Calculated properties

r2SCAN+DMFT at 600 K with no U on the anions gives Ni7O8 in C2/m (double counting: following, bands: r2scan, kelvin: 600, wavelength: 633) (remark: as a metal, which may be false) a gap of the paramagnet in DMFT's optics of 0.0 eV, a reflectance at 633 nm by DMFT of 20 %, an absorption coefficient at 633 nm by DMFT of 16.1 per μm, a weight of the conductivity under 0.5 eV by DMFT, as a share of the bands' of 4 %, a solar absorptance of a metal's flat surface by DMFT of 80 % and a daylight transmittance of a metal's 10 nm film by DMFT of 69 %.